Simulation summary

We ran rev-vdW-DF2 on VMoS4 (P-6m2, #187) (+3% biaxial strain in the (0001) plane) and found that its strain normal to the (0001) plane is -1.119 %.
When AlInO3 (R32, #155) (+0.5% biaxial strain in the (0001) plane) is calculated with PBEsol, the strain normal to the (0001) plane is -0.418 %.
We ran PBE on CdZn2S3 (P3m1) (+2.4% biaxial strain in the (0001) plane) and found that its strain normal to the (0001) plane is -1.536 %.
We ran rev-vdW-DF2 on W4SeTe7 (P3m1, #156) (+1% biaxial strain in the (0001) plane) and found that its strain normal to the (0001) plane is -0.485 %.
When SnGeTe2 (R-3m) (+1.6% biaxial strain in the (0001) plane) is calculated with r2SCAN, the strain normal to the (0001) plane is -1.295 %.
When Ge5SiN8 (R-3m, #166) (-1.6% biaxial strain in the (0001) plane) is calculated with PBEsol, the strain normal to the (0001) plane is 0.498 %.
We ran PBE on MgZnSiGeO6 (R3) (+3% biaxial strain in the (0001) plane) and found that its strain normal to the (0001) plane is -1.519 %.
We ran PBE+D3(BJ) on WZrS4 (P-6m2, #187) (-2% biaxial strain in the (0001) plane) and found that its strain normal to the (0001) plane is 0.603 %.